Calculated properties

| Formula | Symmetry | Method | Result |
|---|---|---|---|
| Hf4BiSbP2 | P-6m2 | r2SCAN meta-GGA | Drude plasma frequency 2.44 eV; rms Fermi velocity ⟨v_F²⟩^(1/2) 4.64 ×10⁵ m/s; ρλ 43.6 ×10⁻¹⁶ Ω m²; minimum unscreened plasma frequency 2.13 eV; largest intraband plasma frequency 2.58 eV; resistivity–mean free path product along the best axis 37.7 ×10⁻¹⁶ Ω m² |
| SmRh2Sn4 | Pnma | r2SCAN meta-GGA | Drude plasma frequency 2.88 eV; rms Fermi velocity ⟨v_F²⟩^(1/2) 4.78 ×10⁵ m/s; ρλ 31.2 ×10⁻¹⁶ Ω m²; minimum unscreened plasma frequency 1.33 eV; largest intraband plasma frequency 4.20 eV; resistivity–mean free path product along the best axis 15.9 ×10⁻¹⁶ Ω m² |
| Sr2F5 | Ibam | r2SCAN meta-GGA | Drude plasma frequency 2.18 eV; rms Fermi velocity ⟨v_F²⟩^(1/2) 5.19 ×10⁵ m/s; ρλ 53.9 ×10⁻¹⁶ Ω m²; minimum unscreened plasma frequency 0.09 eV; largest intraband plasma frequency 3.76 eV; resistivity–mean free path product along the best axis 18.0 ×10⁻¹⁶ Ω m² |
| La6YAl2 | C2/m | r2SCAN meta-GGA | Drude plasma frequency 2.00 eV; rms Fermi velocity ⟨v_F²⟩^(1/2) 2.52 ×10⁵ m/s; ρλ 34.0 ×10⁻¹⁶ Ω m²; minimum unscreened plasma frequency 1.20 eV; largest intraband plasma frequency 2.78 eV; resistivity–mean free path product along the best axis 19.1 ×10⁻¹⁶ Ω m² |
| Zr2GeSiTe2 | P-4m2 | r2SCAN+rVV10 | Drude plasma frequency 3.27 eV; rms Fermi velocity ⟨v_F²⟩^(1/2) 7.04 ×10⁵ m/s; ρλ 34.3 ×10⁻¹⁶ Ω m²; minimum unscreened plasma frequency 1.32 eV; largest intraband plasma frequency 3.90 eV; resistivity–mean free path product along the best axis 24.9 ×10⁻¹⁶ Ω m² |
| Cs3Ge2S4 | C2/c | r2SCAN+rVV10 | Drude plasma frequency 1.46 eV; rms Fermi velocity ⟨v_F²⟩^(1/2) 2.73 ×10⁵ m/s; ρλ 65.1 ×10⁻¹⁶ Ω m²; minimum unscreened plasma frequency 0.51 eV; largest intraband plasma frequency 2.15 eV; resistivity–mean free path product along the best axis 31.2 ×10⁻¹⁶ Ω m² |
| GdTc4Ge2 | Cmmm | r2SCAN meta-GGA | Drude plasma frequency 3.16 eV; rms Fermi velocity ⟨v_F²⟩^(1/2) 3.12 ×10⁵ m/s; ρλ 17.3 ×10⁻¹⁶ Ω m²; minimum unscreened plasma frequency 1.67 eV; largest intraband plasma frequency 3.93 eV; resistivity–mean free path product along the best axis 11.4 ×10⁻¹⁶ Ω m² |
| ScMnFeC2 | I-4m2 | r2SCAN meta-GGA | Drude plasma frequency 4.17 eV; rms Fermi velocity ⟨v_F²⟩^(1/2) 4.58 ×10⁵ m/s; ρλ 13.6 ×10⁻¹⁶ Ω m²; minimum unscreened plasma frequency 3.87 eV; largest intraband plasma frequency 4.72 eV; resistivity–mean free path product along the best axis 10.7 ×10⁻¹⁶ Ω m² |
| SrPdPtGa2 | P4/nmm | r2SCAN meta-GGA | Drude plasma frequency 4.88 eV; rms Fermi velocity ⟨v_F²⟩^(1/2) 5.79 ×10⁵ m/s; ρλ 12.7 ×10⁻¹⁶ Ω m²; minimum unscreened plasma frequency 3.41 eV; largest intraband plasma frequency 5.46 eV; resistivity–mean free path product along the best axis 9.84 ×10⁻¹⁶ Ω m² |
| ZrZnGa | Pnma | r2SCAN meta-GGA | Drude plasma frequency 3.49 eV; rms Fermi velocity ⟨v_F²⟩^(1/2) 5.02 ×10⁵ m/s; ρλ 21.1 ×10⁻¹⁶ Ω m²; minimum unscreened plasma frequency 2.60 eV; largest intraband plasma frequency 4.59 eV; resistivity–mean free path product along the best axis 13.2 ×10⁻¹⁶ Ω m² |
| Cu3Sn | I4/mmm | r2SCAN meta-GGA | Drude plasma frequency 7.62 eV; rms Fermi velocity ⟨v_F²⟩^(1/2) 11.1 ×10⁵ m/s; ρλ 9.89 ×10⁻¹⁶ Ω m²; minimum unscreened plasma frequency 7.46 eV; largest intraband plasma frequency 7.70 eV; resistivity–mean free path product along the best axis 9.75 ×10⁻¹⁶ Ω m² |
| RuZn2 | I41/amd | r2SCAN meta-GGA | Drude plasma frequency 3.42 eV; rms Fermi velocity ⟨v_F²⟩^(1/2) 4.02 ×10⁵ m/s; ρλ 21.5 ×10⁻¹⁶ Ω m²; minimum unscreened plasma frequency 1.97 eV; largest intraband plasma frequency 3.95 eV; resistivity–mean free path product along the best axis 16.4 ×10⁻¹⁶ Ω m² |
| Au3Bi2Sb | Cmcm | r2SCAN+rVV10 | Drude plasma frequency 6.69 eV; rms Fermi velocity ⟨v_F²⟩^(1/2) 10.2 ×10⁵ m/s; ρλ 11.9 ×10⁻¹⁶ Ω m²; minimum unscreened plasma frequency 6.44 eV; largest intraband plasma frequency 6.82 eV; resistivity–mean free path product along the best axis 11.4 ×10⁻¹⁶ Ω m² |
| SrRhZnSi2 | I-4m2 | r2SCAN meta-GGA | Drude plasma frequency 4.79 eV; rms Fermi velocity ⟨v_F²⟩^(1/2) 5.51 ×10⁵ m/s; ρλ 12.5 ×10⁻¹⁶ Ω m²; minimum unscreened plasma frequency 4.77 eV; largest intraband plasma frequency 4.84 eV; resistivity–mean free path product along the best axis 12.2 ×10⁻¹⁶ Ω m² |
| Nb6PdSn | Cmmm | r2SCAN meta-GGA | Drude plasma frequency 3.91 eV; rms Fermi velocity ⟨v_F²⟩^(1/2) 3.38 ×10⁵ m/s; ρλ 11.9 ×10⁻¹⁶ Ω m²; minimum unscreened plasma frequency 3.16 eV; largest intraband plasma frequency 4.59 eV; resistivity–mean free path product along the best axis 8.76 ×10⁻¹⁶ Ω m² |
| Nb2V3Ir | P63/mmc | r2SCAN meta-GGA | Drude plasma frequency 3.00 eV; rms Fermi velocity ⟨v_F²⟩^(1/2) 2.39 ×10⁵ m/s; ρλ 14.4 ×10⁻¹⁶ Ω m²; minimum unscreened plasma frequency 2.38 eV; largest intraband plasma frequency 3.96 eV; resistivity–mean free path product along the best axis 8.79 ×10⁻¹⁶ Ω m² |
| La4SiAsTe2 | P2/m | r2SCAN+rVV10 | Drude plasma frequency 3.08 eV; rms Fermi velocity ⟨v_F²⟩^(1/2) 6.22 ×10⁵ m/s; ρλ 32.3 ×10⁻¹⁶ Ω m²; minimum unscreened plasma frequency 2.92 eV; largest intraband plasma frequency 3.19 eV; resistivity–mean free path product along the best axis 30.9 ×10⁻¹⁶ Ω m² |
| ScNi9Sn2 | P4/mmm | r2SCAN meta-GGA | Drude plasma frequency 2.56 eV; rms Fermi velocity ⟨v_F²⟩^(1/2) 2.29 ×10⁵ m/s; ρλ 20.8 ×10⁻¹⁶ Ω m²; minimum unscreened plasma frequency 2.21 eV; largest intraband plasma frequency 2.71 eV; resistivity–mean free path product along the best axis 18.2 ×10⁻¹⁶ Ω m² |
| Ti5Mo2Rh | Pbam | r2SCAN meta-GGA | Drude plasma frequency 2.72 eV; rms Fermi velocity ⟨v_F²⟩^(1/2) 2.47 ×10⁵ m/s; ρλ 18.7 ×10⁻¹⁶ Ω m²; minimum unscreened plasma frequency 2.61 eV; largest intraband plasma frequency 2.81 eV; resistivity–mean free path product along the best axis 17.2 ×10⁻¹⁶ Ω m² |
| B32 sodium thallide | - | r2SCAN meta-GGA | Drude plasma frequency 3.72 eV; rms Fermi velocity ⟨v_F²⟩^(1/2) 7.57 ×10⁵ m/s; ρλ 28.7 ×10⁻¹⁶ Ω m² |
| Mg3Pd3In | R-3m | r2SCAN meta-GGA | Drude plasma frequency 5.54 eV; rms Fermi velocity ⟨v_F²⟩^(1/2) 7.17 ×10⁵ m/s; ρλ 13.5 ×10⁻¹⁶ Ω m²; minimum unscreened plasma frequency 5.49 eV; largest intraband plasma frequency 5.63 eV; resistivity–mean free path product along the best axis 13.1 ×10⁻¹⁶ Ω m² |
| Au5Al3 | Cm | r2SCAN meta-GGA | Drude plasma frequency 4.49 eV; rms Fermi velocity ⟨v_F²⟩^(1/2) 8.10 ×10⁵ m/s; ρλ 20.8 ×10⁻¹⁶ Ω m²; minimum unscreened plasma frequency 3.39 eV; largest intraband plasma frequency 5.14 eV; resistivity–mean free path product along the best axis 16.1 ×10⁻¹⁶ Ω m² |
| Sr4Ir2Zn3 | C2/m | r2SCAN meta-GGA | Drude plasma frequency 2.67 eV; rms Fermi velocity ⟨v_F²⟩^(1/2) 3.77 ×10⁵ m/s; ρλ 28.0 ×10⁻¹⁶ Ω m²; minimum unscreened plasma frequency 2.22 eV; largest intraband plasma frequency 3.00 eV; resistivity–mean free path product along the best axis 23.6 ×10⁻¹⁶ Ω m² |
| Ca2Sb | P4/nmm | r2SCAN+rVV10 | Drude plasma frequency 1.27 eV; rms Fermi velocity ⟨v_F²⟩^(1/2) 4.00 ×10⁵ m/s; ρλ 128 ×10⁻¹⁶ Ω m²; minimum unscreened plasma frequency 1.15 eV; largest intraband plasma frequency 1.47 eV; resistivity–mean free path product along the best axis 107 ×10⁻¹⁶ Ω m² |
| BaBSe3 | C2/m | r2SCAN+rVV10 | Drude plasma frequency 3.53 eV; rms Fermi velocity ⟨v_F²⟩^(1/2) 11.8 ×10⁵ m/s; ρλ 46.4 ×10⁻¹⁶ Ω m²; minimum unscreened plasma frequency 0.09 eV; largest intraband plasma frequency 6.10 eV; resistivity–mean free path product along the best axis 15.5 ×10⁻¹⁶ Ω m² |
| Y4Ni3Sn | Pmm2 | r2SCAN meta-GGA | Drude plasma frequency 2.88 eV; rms Fermi velocity ⟨v_F²⟩^(1/2) 2.94 ×10⁵ m/s; ρλ 19.9 ×10⁻¹⁶ Ω m²; minimum unscreened plasma frequency 1.63 eV; largest intraband plasma frequency 3.40 eV; resistivity–mean free path product along the best axis 14.8 ×10⁻¹⁶ Ω m² |
| Y2Pt2In | P4/mbm | r2SCAN meta-GGA | Drude plasma frequency 4.35 eV; rms Fermi velocity ⟨v_F²⟩^(1/2) 5.21 ×10⁵ m/s; ρλ 15.1 ×10⁻¹⁶ Ω m²; minimum unscreened plasma frequency 4.22 eV; largest intraband plasma frequency 4.61 eV; resistivity–mean free path product along the best axis 13.1 ×10⁻¹⁶ Ω m² |
| YPtZn2 | Cmcm | r2SCAN meta-GGA | Drude plasma frequency 4.68 eV; rms Fermi velocity ⟨v_F²⟩^(1/2) 5.38 ×10⁵ m/s; ρλ 13.0 ×10⁻¹⁶ Ω m²; minimum unscreened plasma frequency 3.69 eV; largest intraband plasma frequency 5.17 eV; resistivity–mean free path product along the best axis 11.1 ×10⁻¹⁶ Ω m² |
| Zr2GeAs | R-3m | r2SCAN meta-GGA | Drude plasma frequency 4.89 eV; rms Fermi velocity ⟨v_F²⟩^(1/2) 6.68 ×10⁵ m/s; ρλ 14.2 ×10⁻¹⁶ Ω m²; minimum unscreened plasma frequency 4.88 eV; largest intraband plasma frequency 4.90 eV; resistivity–mean free path product along the best axis 14.2 ×10⁻¹⁶ Ω m² |
| BaPtAs | I41md | r2SCAN+rVV10 | Drude plasma frequency 3.10 eV; rms Fermi velocity ⟨v_F²⟩^(1/2) 4.30 ×10⁵ m/s; ρλ 23.2 ×10⁻¹⁶ Ω m²; minimum unscreened plasma frequency 2.49 eV; largest intraband plasma frequency 3.36 eV; resistivity–mean free path product along the best axis 19.5 ×10⁻¹⁶ Ω m² |
| LiHfAl6 | P4/mmm | r2SCAN meta-GGA | Drude plasma frequency 5.85 eV; rms Fermi velocity ⟨v_F²⟩^(1/2) 7.97 ×10⁵ m/s; ρλ 12.3 ×10⁻¹⁶ Ω m²; minimum unscreened plasma frequency 5.74 eV; largest intraband plasma frequency 6.07 eV; resistivity–mean free path product along the best axis 11.9 ×10⁻¹⁶ Ω m² |
| Li3AuHg2In3 | P-62m | r2SCAN meta-GGA | Drude plasma frequency 5.40 eV; rms Fermi velocity ⟨v_F²⟩^(1/2) 8.12 ×10⁵ m/s; ρλ 14.8 ×10⁻¹⁶ Ω m²; minimum unscreened plasma frequency 5.28 eV; largest intraband plasma frequency 5.47 eV; resistivity–mean free path product along the best axis 14.8 ×10⁻¹⁶ Ω m² |